- Al6 As5 B1 P2 (space group Imm2, no. 44): PET-OMAD-S (machine-learned potential) modulus of rigidity (Hill average) 41.42 GPa, modulus of elasticity (Hill average) 105.6 GPa, Poisson's ratio (Voigt–Reuss–Hill average) 0.274, empirical Vickers hardness estimate 6.254 GPa, speed of sound (longitudinal, polycrystalline) 6.179 km/s, transverse wave speed c_T in a polycrystalline solid 3.446 km/s
- Pd2 Sn1 Zr2 (space group P4/mbm, no. 127): PBEsol lowest ω_opt(Γ) (< 0 if imaginary) 70.31 cm^-1
- Au3 Ba1 Cu2 (space group P6/mmm, no. 191): MACE-MPA-0 (machine-learned potential) mean atomic volume 20.7 A^3/atom
- B2 Ga1 In1 N4 (space group P3m1, no. 156): MACE-MPA-0 (machine-learned potential) mean atomic volume 9.4 A^3/atom
- Ba2 Co1 Ni1 Sb2 (space group P6̄m2, no. 187): HSE06 (remark: doubtful; without LO-TO splitting) highest optical phonon frequency at Γ 223 cm^-1
- Hf1 Nb1 O8 Zr2 (space group I4/mmm, no. 139): PBEsol (remark: doubtful: a missing or small moment may come from starting with too little spin, or none) R at 589 nm 16.01 %, refractive index at 589 nm 2.333, extinction coefficient k at 589 nm 0.037, refractive index at 193 nm 2.723, extinction coefficient k at 193 nm 1.129
- copper molybdate (space group Cmcm, no. 63), +1.6% uniaxial strain along [100]: HSE06 largest local magnetic moment (spin contribution) 0.771 μ_B, energy difference ΔE with respect to the unstrained lattice 1.869 meV/atom, uniaxial stress (tension positive) 2.937 GPa
- Se1 Te1 (space group P1, no. 1), -1% uniaxial strain along [100]: r2SCAN+D3(BJ) mean atomic volume 30.0 A^3/atom
- Au3 Fe1 Ti4 (space group P4/mmm, no. 123), +1.5% biaxial strain in the (110) plane, other dimensions held: r²SCAN (remark: doubtful) energy difference ΔE with respect to the unstrained lattice 6.931 meV/atom
- Cs3 F1 H2 (space group Immm, no. 71): PBEsol+D3 mean atomic volume 28.1 A^3/atom
- B1 Pd6 Zn2 (space group Fm3̄m, no. 225): PET-MAD-S 1.6 (machine-learned potential) (remark: without LO-TO splitting) highest optical phonon frequency at Γ 603 cm^-1
- Cl6 Ga1 In1 Mn1 (space group P312, no. 149), spins alternating (10-11) planes: HSE06 net magnetic moment μ 0.00 μ_B/atom
- Au2 Ba4 C1 N1 Rh2 (space group I4/mmm, no. 139): r²SCAN theoretical density 7.655 g/cm³, mean NN distance 2.584 angstrom, cell parameter a 8.138 angstrom, c-axis length 7.698 angstrom, average Ba-site bond length (2 nearest neighbors) 2.877 angstrom
- MoWB4 (space group R-3m), R-3m order with 0% unlike pairs: GAM ΔH_f -0.55 eV per atom
- Cd4 Hg1 Se5 (space group I4̄, no. 82): PET-OMAD-S (machine-learned potential) (remark: without LO-TO splitting) highest optical phonon frequency at Γ 189 cm^-1
- Cu1 Pd1 Ti4 (space group Cmmm, no. 65): PET-OMat-S (machine-learned potential) mean atomic volume 15.8 A^3/atom
- Sc3 Tl1 (space group Pm3̄m, no. 221): r²SCAN (remark: without LO-TO splitting) highest optical phonon frequency at Γ 229 cm^-1
- KLiZnO2 (space group C2/m), +3.6% uniaxial strain along [001], other dimensions held: HSE06 calculated minimum direct band gap 3.800 eV
- O5 Sc2 Sr2 (space group C2/m, no. 12): r²SCAN ΔH_f -3.44 eV per atom
- Au1 Cr1 Pd6 (space group P4/mmm, no. 123): PBEsol+DMFT (remark: not the ground state) maximum long-time d-shell magnetic moment in the paramagnetic phase 4.208 μ_B, maximum short-time (τ = 0) d-shell moment 4.314 μ_B
- C₄H₅N₃O₅ (space group P1̄, no. 2), +0.75% biaxial strain in the (001) plane: HSE06+D3 calculated minimum direct band gap 3.807 eV
- C1 Ge1 Si5 Sn1 (space group P222, no. 16), +3% uniaxial strain along [001]: SCAN near-Fermi-level density of states (DOS, window half-width ≈ 0.2 eV) 0.135 states/eV per atom
- Ba4Zr3O10 (space group I4/mmm), at 8 GPa: r²SCAN (remark: doubtful) hole effective mass (harmonic mean over directions) 1.574 m₀
- Mg1 S2 Sn1 (space group Pmmm, no. 47): PET-OMat-S (machine-learned potential) mean atomic volume 21.6 A^3/atom